Simulation summary

Compound	Space group	System	Functional	Remark	Result
α-Al2O3	-	substitutional Bi on the Al site, net spin 0 μB at charge 0 and 1 μB at charge -1	r²SCAN	such values missed their lab check	relaxation energy (charge 0, from the geometry of charge -1) 1.52 eV; Huang Rhys factor (charge 0, from the geometry of charge -1) 42; effective phonon energy (charge 0, along the 0/-1 configuration coordinate) 29 meV; effective phonon energy (charge -1, along the 0/-1 configuration coordinate) 27 meV; emission width at 0 K (hole capture at charge -1) 0.62 eV
4H-SiC	P63mc	F on C's site next to a vacancy of C, on the quasi-cubic site of C and the quasi-cubic site of C, net spin 0 μB at charge +3 and 1 μB at charge +2, in a metastable form at charge +3	r²SCAN	such values missed their lab check	relaxation energy (charge +3, from the geometry of charge +2) 0.49 eV; Huang Rhys factor (charge +3, from the geometry of charge +2) 11; effective phonon energy (charge +3, along the +3/+2 configuration coordinate) 39 meV; relaxation energy (charge +2, from the geometry of charge +3) 0.55 eV; Huang Rhys factor (charge +2, from the geometry of charge +3) 11; effective phonon energy (charge +2, along the +3/+2 configuration coordinate) 43 meV
InGaZnO4	P2/m	Sn on Ga's site next to a vacancy of Ga, with its cations ordered, net spin 1 μB at charge +1 and 2 μB at charge 0, in a metastable form at charge +1	HSE06	may be a broken-symmetry spin state; one charge is never the lowest (negative U); the spin is unsure; from an extrapolated curve; such values missed their lab check	relaxation energy (charge +1, from the geometry of charge 0) 0.94 eV; Huang Rhys factor (charge +1, from the geometry of charge 0) 30
bixbyite In2O3	-	interstitial F, net spin 2 μB at charge +1 and 1 μB at charge 0	HSE06	the same atoms are lower as another defect; from an extrapolated curve; such values missed their lab check	relaxation energy (charge +1, from the geometry of charge 0) 0.62 eV; Huang Rhys factor (charge +1, from the geometry of charge 0) 21